bare copper(111), reaction Ru(tmm)(CO)3 → Ru(tmm)(CO)2* + CO* (Ru(tmm)(CO)3 = tricarbonyl(trimethylenemethane)ruthenium) at a full inhibitor layer of hexafluoroacetylacetone (enol) (bound by Hhfac → C5HO2F6* + ½ H2; 2.7 per nm²), less one molecule per cell,, 1.48 nm² cell, gas at 10 Pa by transition-state theory on optB88-vdW//r²SCAN+rVV10 (remark: not checked against measurements; the inhibitors move aside, over an unknown barrier; the product can fall back, so it assumes a further step that takes 1 s; with estimated vibrations) → log10 of the net rate per site in s⁻¹ at 150 °C, ignoring competing reactions -1.2, log10 of the net rate per site in s⁻¹ at 250 °C, ignoring competing reactions -3.5, log10 of the net rate per site in s⁻¹ at 350 °C, ignoring competing reactions -5.0
gas-phase dissociative ionization e⁻ + ZnMeF → ZnMe⁺ + F + 2 e⁻ by PBE0-D3(BJ)//ωB97X-D3(BJ) (remark: not checked against measurements) → thermodynamic threshold energy at 0 K 12.66 eV